DFT results

## a-InGaZnO₄ model prepared by cooling at 270 K/ps, O atom (neighbours Zn at 1.91 Å (which has 3 O), Zn at 1.93 Å (4 O), Zn at 2.07 Å (4 O), In at 2.24 Å (5 O); 2.67 Å from the defect) at an O vacancy (charge +1; the missing O was bonded to 2 In, 1 Ga and 1 Zn; nearest metals Ga at 1.9 Å, Zn at 2.0 Å, In at 2.2 Å, In at 2.3 Å and In at 3.7 Å)
LAK on r²SCAN geometries results
remark: not checked against measurements; a learned potential made the glass; it may ionize in a larger cell; this form is never the stable one in HSE06
¹⁷O isotropic hyperfine coupling constant: -62.2 MHz
¹⁷O hyperfine principal value (smallest in magnitude): -57.4 MHz
¹⁷O hyperfine tensor eigenvalue of second-largest magnitude: -57.5 MHz
principal ¹⁷O HFCC (largest in magnitude): -71.9 MHz